First-principles data

Q: What does r²SCAN+rVV10 give for KSbCl4 (C2/c, #15)?
A: The energy separation ΔE to the next valence band is 0.24 eV.

Task: estimate the r²SCAN+U shifted to the HSE06 gap result for V4OF11 (P1, #1).
Answer: zero-frequency electronic refractive index 1.74, electronic contribution to the dielectric constant 3.02, refractive index at 589 nm 1.83, zero-frequency electronic birefringence Δn(0) 0.169, birefringence Δn at 589 nm 0.222 and Abbe number (ν_d) 7.4

Task: estimate the r2SCAN meta-GGA result for Hf2Fe3Ge (R-3m, #166) (remark: metallic, and in good metals electrons carry most of the heat).
Answer: Pugh's ratio B/G 1.56, v_l 5.08 km s⁻¹, v_t 2.99 km s⁻¹, average elastic wave velocity v_m 3.31 km s⁻¹, Debye temperature T_D 404 K and κ_L,min 1.0 W/m·K

Q: What does r²SCAN shifted to the HSE06 gap give for Cs4LiPu3O12 (Fmm2, #42)?
A: The zero-frequency electronic refractive index is 2.14, the electronic contribution to the dielectric constant is 4.56, the refractive index at 589 nm is 2.34, the zero-frequency electronic birefringence Δn(0) is 0.046, the birefringence Δn at 589 nm is 0.078 and the lowest photon energy with direct absorption coefficient α_dir ≥ 1 μm⁻¹ is 2.34 eV.

Q: What does r²SCAN+rVV10 give for KLiNpSe3 (P2_1/m, #11)?
A: The electron effective mass is 15.00 m_e.

Q: What does r2SCAN meta-GGA give for Sr4InSi (C2/c, #15)?
A: The EFG V_zz (In) is 8.82 ×10²¹ V/m², the electric field gradient asymmetry η at the indium nucleus is 0.90, the unsigned quadrupole coupling constant (QCC) of In is 165 MHz, the max. NQR freq. (In) is 25.6 MHz, the EFG V_zz (Si) is 6.40 ×10²¹ V/m² and the electric field gradient asymmetry η at the silicon nucleus is 0.17.

Task: estimate the r²SCAN+U result for Co2(AsO4)(OH) (Pnnm, #58).
Answer: number of electrons in occupied 3d states per Co atom 7.2, barycentre of the filled part of the Co 3d band referenced to the valence band edge E_v -2.66 eV, number of electrons in occupied 1s states per H atom 0.3, barycentre of the filled part of the H 1s band referenced to the valence band edge E_v -6.56 eV, number of electrons in occupied 4s states per As atom 0.5 and barycentre of the filled part of the As 4s band referenced to the valence band edge E_v -9.81 eV

Q: What does r2SCAN meta-GGA give for Li3PuSe3 (R-3, #148)?
A: The electron density-of-states effective mass is 21 m_e, the effective DOS N_c (T = 300 K) is 2.4e+21 cm^-3, the splitting between the lowest CB and the next like-spin CB is 0.02 eV, the hole density-of-states effective mass is 26 m_e, the effective density of states in the valence band at 300 K is 3.3e+21 cm^-3 and the spacing between the uppermost valence band and the next one of like spin is 0.04 eV.